{"formula": "MAX-phase Ti₂GaC", "case": "Ga-site Li, 1 in 8", "xc": "r2SCAN meta-GGA", "N(E) within ~0.4 eV of E_F [states/eV per atom]": 0.460}
{"formula": "Ti₂Al₅", "sg": "#2", "case": "neutral Al-on-Ti antisite, 28-atom cell", "xc": "HSEsol", "N(E) within ~0.4 eV of E_F [states/eV per atom]": 0.410}
{"formula": "CaLa₉Y₂", "sg": "#123", "xc": "HSE06 hybrid DFT", "N(E) within ~0.4 eV of E_F [states/eV per atom]": 1.242}
{"formula": "Rb₂NbCl₆", "sg": "#225", "case": "Nb-site Bi, 1 in 4", "xc": "r2SCAN+SOC", "remark": "doubtful: the average over energy may be far from the value at the Fermi level itself, and can even change the other way", "N(E) within ~0.4 eV of E_F [states/eV per atom]": 0.605}
{"formula": "Ca2LaCu", "sg": "P4mm", "case": "neutral Ca vacancy (13-fold site), 32-atom cell", "xc": "HSE06 hybrid DFT", "N(E) within ~0.4 eV of E_F [states/eV per atom]": 0.863}
{"formula": "TiCoPtCu", "sg": "#47", "case": "Cu-site Cd, 1 in 8", "xc": "vdW-DF3-opt2", "N(E) within ~0.4 eV of E_F [states/eV per atom]": 0.580}
{"formula": "YCu₄P₂", "sg": "#136", "case": "neutral P-on-Cu antisite, 28-atom cell", "xc": "N12", "N(E) within ~0.4 eV of E_F [states/eV per atom]": 0.249}
{"formula": "Zr₄NbC₅", "sg": "#166", "case": "C-site N (site 1 of 3), 2.86% N", "xc": "r2SCAN meta-GGA", "N(E) within ~0.4 eV of E_F [states/eV per atom]": 0.217}
{"formula": "Y₈Si₃Te₃Se", "sg": "#166", "case": "neutral Si vacancy, 30-atom cell", "xc": "r2SCAN meta-GGA", "N(E) within ~0.4 eV of E_F [states/eV per atom]": 0.445}
{"formula": "CaCo₃B₂", "sg": "#191", "case": "neutral B vacancy, 36-atom cell", "xc": "r2SCAN meta-GGA", "N(E) within ~0.4 eV of E_F [states/eV per atom]": 0.497}
{"formula": "NbWMo₂Te₈", "sg": "#6", "case": "Te-site As (site 7 of 8), 1 in 32", "xc": "r2SCAN+D3(BJ)-ATM", "N(E) within ~0.4 eV of E_F [states/eV per atom]": 0.329}
{"formula": "Hf₂ZrIr₉", "sg": "#123", "case": "Hf-site Na, 1 in 4", "xc": "r2SCAN meta-GGA", "N(E) within ~0.4 eV of E_F [states/eV per atom]": 0.798}
{"formula": "η2-AlCu", "case": "Al-site Hg (next to 3 Al and 8 Cu), 20% Hg", "xc": "r2SCAN meta-GGA", "N(E) within ~0.4 eV of E_F [states/eV per atom]": 0.229}
{"formula": "Sc₅Si₃", "sg": "#193", "case": "Si-site Bi, 1 in 12", "xc": "rMS-RPBEl", "N(E) within ~0.4 eV of E_F [states/eV per atom]": 0.628}
{"formula": "Sr₅MgZn₂", "sg": "#69", "xc": "HISS", "N(E) within ~0.4 eV of E_F [states/eV per atom]": 0.912}
{"formula": "YIrAsO", "sg": "#129", "case": "Ir-site Sn, 1 in 8", "xc": "HSE03", "N(E) within ~0.4 eV of E_F [states/eV per atom]": 0.203}
{"formula": "Ti₂Ir₂CoCuAl₂", "sg": "#115", "xc": "r2SCAN meta-GGA", "N(E) within ~0.4 eV of E_F [states/eV per atom]": 0.470, "spin polarization near E_F [%]": 33.41, "largest atomic spin magnetic moment [μ_B]": 1.455}
{"formula": "HfPtNiZn", "sg": "I-4m2", "xc": "r2SCAN meta-GGA", "N(E) within ~0.4 eV of E_F [states/eV per atom]": 0.438}
{"formula": "NbTi₂Te₅Se", "sg": "#8", "xc": "HSE06 hybrid DFT", "N(E) within ~0.4 eV of E_F [states/eV per atom]": 0.412}
{"formula": "HfFePdAl", "sg": "I-4m2", "case": "Ni substituting for Al, 1 in 8", "xc": "DFT (PBEsol)", "N(E) within ~0.4 eV of E_F [states/eV per atom]": 0.684, "total spin moment per cell [μ_B]": 0.000, "largest atomic spin magnetic moment [μ_B]": 1.153}
{"formula": "LaBCO (Ba₂LaCu₃O₇)", "sg": "#99", "xc": "PBEsol+D3(BJ)+U", "N(E) within ~0.4 eV of E_F [states/eV per atom]": 0.394}
{"formula": "HfIrCu₄", "sg": "#216", "case": "Hf-site Sc, 1 in 4", "xc": "DFT (PBEsol)", "N(E) within ~0.4 eV of E_F [states/eV per atom]": 0.632}
{"formula": "CsTi₅Se₈", "sg": "#12", "xc": "DFT-LDA", "N(E) within ~0.4 eV of E_F [states/eV per atom]": 0.719}
{"formula": "V2PdAuS4", "sg": "P-3m1", "case": "Mn substituting for V, 1 in 8", "xc": "r2SCAN meta-GGA", "N(E) within ~0.4 eV of E_F [states/eV per atom]": 0.417}